| Crystal | Space group | System | Functional | Result | measured |
|---|---|---|---|---|---|
| HgCdSTe | R3m, No. 160 | - | PET-OMat-S (machine-learned potential) | E_form -0.28 eV atom⁻¹ | - |
| GaBP2 | R3m | -1.6% biaxial strain in the (0001) plane | PBE | lattice parameter a 3.489 Å; cell parameter along the c axis 17.83 Å; volumetric mass density 3.777 g/cm3; mean distance to the closest neighbouring atom 2.072 Å; shortest bond length from Ga to its first coordination sphere 2.253 Å; longest Ga bond length in the first coordination shell 2.357 Å | - |
| Au2Na | Fd-3m | - | PBEsol | volumetric mass density 11.68 g/cm3; mean distance to the closest neighbouring atom 2.915 Å; lattice parameter a 7.797 Å; average distance from the Na site to its 16 nearest neighbors 3.269 Å | a = 7.81 Å (Cu2Mg type (C15)) |
| vacancy-ordered double perovskite Cs2PtCl6 | Fm-3m | +1% uniaxial strain along [111], other dimensions held | PBEsol | effective mass of electrons 0.85 m₀ | - |